DFT results

Y2Ga9Al [P4/mmm] was studied in r²SCAN, where its ⟨V_Bader⟩(Y) equals 15.5 Å³, its ⟨V_Bader⟩(Ga) equals 19.9 Å³ and its ⟨V_Bader⟩(Al) equals 12.6 Å³.